DFT results

According to r2SCAN+rVV10, F5 K2 O1 Sb1 (110) in P4nc has an E_surf of 0.5 J/m².